Simulation summary

P_S in 2H-NbS2 (with 25% phosphorus) was studied in rVV10, where its density of states within about 0.4 eV of the Fermi level equals 0.531 states/eV per atom. Within DFT-PBEsol, Y4Ru6SiGe9 (P1) (middle dopant pair) (remark: doubtful: the reference from which the result counts may be unsound) is found to have an interaction energy of the pair (negative for attraction) of -0.003 eV. a (100)-oriented GaAl2PSb2 surface (Imm2) (6.3 Å thick film) was studied in DFT (LDA), where its ionization energy equals 5.33 eV. Pt_Te× (site 1 of 2) in HfPt3Se6Te2 (P3m1) (36-atom host supercell, chemical potentials taken from the elemental phases) was studied in SevenNet-0 (machine-learned potential) (remark: doubtful: it includes the strain energy of another functional's geometry), where its defect formation energy equals 2.20 eV. A 2D slab of ordered SnS1.6Se0.4 (C2/m) (1 layer thick) was studied in DFT (LDA) (remark: doubtful), where its mean electron mass equals 0.37 m_e. Within DFT-HSE06, Bi_Ta (7-fold site) in Ta3B4 (Immm) (substitution level 1/15) is found to have a density of states within about 0.4 eV of the Fermi level of 0.232 states/eV per atom. Cd3Zn2SeTe4 (R3m) was studied in rev-vdW-DF2, where its mean electron mass equals 0.05 m_e. Within r2SCAN-L, Al_Sb in YGa2Sb (P4/mmm) (substitution level 1/8) is found to have a density of states within about 0.4 eV of the Fermi level of 0.396 states/eV per atom. A (100) surface slab of Fe2Pt2Ni5 (≈12-Å-thick layer with the outermost Ni substituted by Mn, indices in the ordered crystal's lattice basis) was studied in DFT-PBEsol, where its work function equals 4.96 eV. a (101)-oriented HfTaC2 surface (P4/nmm) (9.0 Å thick film) was studied in DFT-HSE06 (remark: doubtful: it includes the strain energy of another functional's geometry), where its surface energy equals 3.99 J/m2. Within DFT-PBEsol, Pd_Zn× in Ti2PdCu2Zn2 (R-3m) (28-atom supercell) (remark: doubtful: the cell isn't fully relaxed) is found to have a density of states within about 0.4 eV of the Fermi level of 0.642 states/eV per atom, a spin polarisation near the Fermi level of 0.80 %, a net spin moment of the cell of 2.176 μB and a largest spin moment on one atom of 0.489 μB. Pd_V (site 3 of 3) in BaV3O8 (P2_1/m) (substitution level 1/12) was studied in r2SCAN+D3(BJ), where its net spin moment of the cell equals 3 μB and its largest spin moment on one atom equals 0.685 μB. Pt2Ag3 (P42/m) was studied in DFT-PBEsol, where its bulk modulus equals 169 GPa. a (001)-oriented TlCl surface (Fm-3m) (12.7 Å thick film) was studied in DFT-HSE06, where its surface energy equals 0.05 J/m2. Within DFT-PBEsol, BaNb7O9 (P4/mmm) is found to have a density of states within about 0.4 eV of the Fermi level of 0.273 states/eV per atom. AuPb3 (I-42m) was studied in revTPSS, where its density of states within about 0.4 eV of the Fermi level equals 0.480 states/eV per atom.